Task: estimate the r²SCAN+rVV10 result for K2YInCl6 [R3, rhombohedral].
Answer: bulk modulus 17 GPa